The reaction O-H* + HfCp(NMe2)3 → O-Hf(C5H5)(NMe2)2* + HNMe2 (HfCp(NMe2)3 = (cyclopentadienyl)tris(dimethylamido)hafnium) at a full inhibitor layer of octylphosphonic acid (bound by OctPO3H2 + OH* → PC8H18O3* + H2O; 4.1 per nm²), less one molecule per cell, on amorphous SiO2 with 4.1 OH per nm² (1.45 nm² cell) was studied in HSE06-D3(BJ)//r2SCAN+rVV10 (remark: not checked against measurements; one patch of a glass that a learned potential made; the reference layer relaxed to a lower form; the slab has a lower form), where its reaction energy before product desorption, relative to the separated reactants equals 0.53 eV and its energy of the separated products relative to the separated reactants equals -0.18 eV.

The reaction O-H* + HfCl4 → O-HfCl3* + HCl at a full inhibitor layer of benzoic acid (bound by PhCOOH + OH* → C7H5O2* + H2O; 5.0 per nm²), less one molecule per cell, on amorphous HfO2 with 6.7 OH per nm² (1.19 nm² cell) was studied in ωB97M-V//r2SCAN+rVV10 (remark: not checked against measurements; a surface atom is drawn up, over an unknown barrier; one patch of a glass that a learned potential made; the inhibitors move aside, over an unknown barrier), where its energy of the separated products relative to the separated reactants equals 0.12 eV.

The reaction Ru(dmbd)(CO)3 → RuC9H10O3* (in which the surface's Si-N bond parts; Ru(dmbd)(CO)3 = tricarbonyl(2,3-dimethylbutadiene)ruthenium) on F/NH-terminated amorphous Si3N4 (4.3 F nm⁻², 4.3 NH nm⁻²) (1.16 nm² cell) was studied in r2SCAN+rVV10 (remark: not checked against measurements; its edge-sharing tetrahedra may be unusually reactive; one patch of a glass that a learned potential made; the slab has a lower form), where its reaction energy before product desorption, relative to the separated reactants equals -0.46 eV.

Within rev-vdW-DF2//r2SCAN+rVV10, the reaction Hf(NMe2)4 → C8H23HfN4* + H* (by C-H scission; Hf(NMe2)4 = tetrakis(dimethylamido)hafnium) at a full inhibitor layer of FC6H4NH2 (bound by FC6H4NH2 → C6H5NF* + ½ H2; 2.7 per nm²) on bare W(110) slab (1.48 nm² cell) (remark: not checked against measurements; a product has no bond to the surface, and might desorb; other bonds change too) is found to have a reaction energy before product desorption, relative to the separated reactants of -2.67 eV.